compound, symmetry, case, theory, remark, result
MgAl2S4, Fd-3m, -, r2SCAN+rVV10, -, E_form -1.4 eV atom⁻¹
monoclinic palladium dinitrate (Pd(NO3)2), #14, hydrogen in an interstitial position, "the study of a defect (r2SCAN+rVV10, against HSE06's band edges)", -, mid-gap defect formation energy in the most favourable chemical-potential limit 2.25 eV
orthorhombic RbSrCl3, #62, -, r2SCAN+rVV10, -, theoretical density 3.09 g/cm^3; cohesive energy per atom 4.02 eV atom⁻¹
"lithium-doped ZnO with a dopant concentration of 10^15 cm⁻³, annealed at 1025 °C after growth at 1100 °C, an anion share of 0.75 and a hydrogen partial pressure of 10^0 bar", -, -, r2SCAN, "hydrogen from H2 or its compound with the anion, whichever gives it the lower chemical potential", Fermi level position at 300 K 0.294 eV; solid solubility as log10(atoms/cm³) 20.81
tetragonal LaPtP(110), #109, -, r2SCAN+rVV10, -, E_vac − E_F 3.4 eV
monoclinic AsPSe3, #14, -, r2SCAN+rVV10, -, calculated E_gap 1.8 eV
perovskite SrHfS3, Pnma, -, HSE06, -, calculated E_gap 2.3 eV
orthorhombic SrHg2F6(010), #71, -, "HSE06, with the vacuum from r2SCAN", -, HSE06 ionisation potential (IP) 8.50 eV; EA (HSE06) 4.63 eV
orthorhombic BaLaGaO4, #19, -, r2SCAN, -, calculated minimum direct band gap 4.73 eV
rhombohedral LuCu3S3, #148, -, r2SCAN, -, E_form -1.0 eV atom⁻¹
orthorhombic Ba5W2O11, #71, hydrogen in an interstitial position, "the study of a defect (r2SCAN+rVV10, against HSE06's band edges, with one trapped carrier's self-interaction removed)", -, mid-gap defect formation energy in the most favourable chemical-potential limit 0.21 eV
orthorhombic Nd2AuSi3(101), #44, -, r2SCAN, -, surface energy per unit area 1.1 J m-2